{"compound": "Ba3SSe2", "space_group": "C2/c", "method": "DFT-HSE06", "calculated widest gap near the Fermi level [eV]": 2.883, "calculated gap between filled and empty levels [eV]": 2.883}
{"compound": "Ti5WGe2Si2", "space_group": "Cmmm", "method": "rev-vdW-DF2", "remark": "doubtful: it includes the strain energy of another functional's geometry", "formation energy [eV per atom]": -0.36}
{"compound": "AgIn5Te8", "space_group": "P-42m", "system": "substitutional iodine on the tellurium site (next to 1 Ag and 2 In), site fraction 1/16", "method": "DFT (LDA)", "calculated gap between filled and empty levels [eV]": 0.000}
{"compound": "YNbN2(11-20)", "space_group": "P6_3/mmc", "system": "4.7 Å thick film", "method": "DFT-HSE06", "density of states within about 0.2 eV of the Fermi level [states/eV per atom]": 0.280}